DFT results

At the DFT (LDA) level, a (110) slab of sodium platinum hydride Na$_{2}$PtH$_{6}$ (space group Fm$\bar{3}$m) (10.2 Å thick layer) shows a surface energy of 0.35 J/m².